We ran HSE06 on r²SCAN geometries on the recoil ejection of SiH2 from the surface of initially clean Si(100)-p(2×2) (asymmetric dimers) with 8.5 H/nm² added (outward momentum normal to the surface imparted to the entire SiH₂ moiety, attached via 2 Si–Si bonds with its Si lying 1.28 Å beneath the topmost atom, 1.18 nm² simulation cell, 0 K) (remark: the same calculation in r2SCAN missed its lab check on differences between elements' cohesive energies) and found that its frozen-atom removal energy (to take neutral SiH2 far away with every atom frozen) is 5.05 eV.